At the r2SCAN meta-GGA level, SrMgAu₂Si₂ in P3̄m1, #164 shows an atomic volume of 20.3 Å^3/atom. According to HSE06 hybrid DFT, In4GaN5 in I-4 has an electron effective mass m* of 0.08 m_0. According to evGW@r²SCAN, β-SeO2 in Pmc21 (-0.8% biaxial strain in the (001) plane) has a calculated band-gap energy of 6.43 eV. According to mBJ, Mg₂BeHgZn₂Te₆ in C2, #5 has a hole effective mass (harmonic mean over directions) of 0.422 m_0. At the HSEsol level, CoB in Pnma (+3% biaxial strain in the (010) plane) shows an E(ε) − E(0) of 22.81 meV atom⁻¹ and a ⟨σ_∥⟩ (tension positive) of 16.02 GPa. According to DFT (PBEsol), wolframite-type MgMoO4 in P2/c (-3.6% biaxial strain in the (001) plane) has a low-frequency dielectric constant of 16.2. As measured, unstrained MgMoO4 (C2/m) has a static permittivity of 7.07 (ceramic, at microwave frequency). At the SevenNet-0 (machine-learned potential) level, Sn4PbSeTe4 in R3m shows a formation enthalpy of -0.37 eV per atom. At the r2SCAN meta-GGA level, Ta₃C₂P in P6₃/mmc, #194 shows an atomic volume of 12.6 Å^3/atom.